{"compound": "ZrCo3B2", "space_group": "R-3m", "system": "Ti-for-Zr substitution (site 1 of 2), 1 in 6", "method": "OFR2", "electronic density of states near the Fermi level (within about 0.4 eV) [states/eV per atom]": 0.560}
{"compound": "W5Mo7", "space_group": "C2/m", "method": "PBEsol", "remark": "doubtful", "electronic density of states near the Fermi level (within about 0.4 eV) [states/eV per atom]": 0.551}
{"compound": "Zr2Ti5N7", "space_group": "I4/mmm", "system": "W-for-Ti substitution (site 3 of 3), 20% W", "method": "r2SCAN+SOC", "electronic density of states near the Fermi level (within about 0.4 eV) [states/eV per atom]": 0.443}
{"compound": "Ni15PdPt16", "space_group": "I4/mmm", "method": "r2SCAN+rVV10", "electronic density of states near the Fermi level (within about 0.4 eV) [states/eV per atom]": 1.038, "spin polarization ratio near the Fermi energy [%]": -57.03, "largest local magnetic moment (spin contribution) [μB]": 0.996}
{"compound": "Na2MnSnO4", "space_group": "P2/m", "system": "neutral Mn monovacancy, 32-atom cell", "method": "PBEsol", "electronic density of states near the Fermi level (within about 0.4 eV) [states/eV per atom]": 0.086, "spin polarization ratio near the Fermi energy [%]": 63.83, "total spin magnetic moment of the cell [μB]": 12.79, "largest local magnetic moment (spin contribution) [μB]": 4.051}
{"compound": "SnTiNb2S8", "space_group": "C2", "method": "HSE06+D3(BJ)", "remark": "doubtful: the cell's symmetry or starting geometry may have kept it from a lower structure", "electronic density of states near the Fermi level (within about 0.4 eV) [states/eV per atom]": 0.301}
{"compound": "Si8CGe7", "space_group": "Pm", "system": "Ga-for-Si substitution (site 3 of 8), 1 in 16", "method": "HSE06", "electronic density of states near the Fermi level (within about 0.4 eV) [states/eV per atom]": 0.107}
{"compound": "NaTi5Se8", "space_group": "C2/m", "system": "neutral Na interstitial, 28-atom cell", "method": "LDA", "electronic density of states near the Fermi level (within about 0.4 eV) [states/eV per atom]": 0.708}
{"compound": "Y5BSe4", "space_group": "I4/m", "system": "In substituting for Y (next to 2 B and 4 Se), 1 in 15", "method": "PBEsol", "electronic density of states near the Fermi level (within about 0.4 eV) [states/eV per atom]": 0.377}
{"compound": "USbBi", "space_group": "P4/nmm", "system": "Ge-for-Sb substitution, 1 in 8", "method": "PBEsol+SOC", "electronic density of states near the Fermi level (within about 0.4 eV) [states/eV per atom]": 1.727, "total spin magnetic moment of the cell [μB]": 0.389, "largest local magnetic moment (spin contribution) [μB]": 1.623, "magnitude of the largest atomic orbital magnetic moment [μB]": 2.825}
{"compound": "Sr3Sn5", "space_group": "Cmcm", "method": "LDA", "electronic density of states near the Fermi level (within about 0.4 eV) [states/eV per atom]": 0.414}
{"compound": "InCu3O2", "space_group": "Ibam", "system": "neutral Cu-on-In antisite, 36-atom cell", "method": "MS-PBEl", "electronic density of states near the Fermi level (within about 0.4 eV) [states/eV per atom]": 0.140}
{"compound": "Zr3Ti5N8", "space_group": "R-3m", "method": "LDA", "electronic density of states near the Fermi level (within about 0.4 eV) [states/eV per atom]": 0.397}
{"compound": "Nb2MoZn", "space_group": "P4/mmm", "system": "Cu-for-Zn substitution, 10% Cu", "method": "BEEF-vdW", "electronic density of states near the Fermi level (within about 0.4 eV) [states/eV per atom]": 0.608}
{"compound": "Ti4O", "space_group": "Pmmm", "system": "neutral Ti monovacancy (site 2 of 6), 30-atom cell", "method": "EV93", "remark": "doubtful: the average over energy may be far from the value at the Fermi level itself, and can even change the other way", "electronic density of states near the Fermi level (within about 0.4 eV) [states/eV per atom]": 0.809}
{"compound": "Rh2AsBi", "space_group": "P2_1/c", "system": "neutral Bi monovacancy, 32-atom cell", "method": "PBEsol", "electronic density of states near the Fermi level (within about 0.4 eV) [states/eV per atom]": 0.545}
{"compound": "MgSc2Pd3", "space_group": "P4/mmm", "system": "neutral Pd vacancy (next to 4 Mg, 6 Pd and 4 Sc), 24-atom cell", "method": "OFR2", "electronic density of states near the Fermi level (within about 0.4 eV) [states/eV per atom]": 0.548}
{"compound": "Mg6Ag2Ga", "space_group": "P-3m1", "system": "neutral Mg monovacancy (next to 3 Ag, 1 Ga and 10 Mg), 36-atom cell", "method": "AM05", "electronic density of states near the Fermi level (within about 0.4 eV) [states/eV per atom]": 0.315}
{"compound": "L10 CoPt", "space_group": "P4/mmm", "system": "Lu substituting for Pt, 1 in 16", "method": "HISS", "remark": "doubtful: it relaxed to a cell whose proportions differ from the given one's by over 8%", "electronic density of states near the Fermi level (within about 0.4 eV) [states/eV per atom]": 0.262, "spin polarization ratio near the Fermi energy [%]": -32.83, "total spin magnetic moment of the cell [μB]": 42.86, "largest local magnetic moment (spin contribution) [μB]": 2.569}
{"compound": "Ba2AgB2O6", "space_group": "C2/m", "method": "HISS", "electronic density of states near the Fermi level (within about 0.4 eV) [states/eV per atom]": 0.090}
{"compound": "η2-AlCu", "system": "Ge-for-Cu substitution (site 3 of 3), 1 in 15", "method": "PBEsol", "electronic density of states near the Fermi level (within about 0.4 eV) [states/eV per atom]": 0.254}
{"compound": "Cd4SnSe5", "space_group": "C2/m", "system": "neutral Se monovacancy (site 3 of 3), 30-atom cell", "method": "PBEsol", "electronic density of states near the Fermi level (within about 0.4 eV) [states/eV per atom]": 0.167}
{"compound": "YNi4As2", "space_group": "P42/mnm", "system": "neutral Ni-on-As antisite, 28-atom cell", "method": "BEEF-vdW", "electronic density of states near the Fermi level (within about 0.4 eV) [states/eV per atom]": 0.846}
{"compound": "Nb3WMn8", "space_group": "P3m1", "method": "MS1", "electronic density of states near the Fermi level (within about 0.4 eV) [states/eV per atom]": 1.304}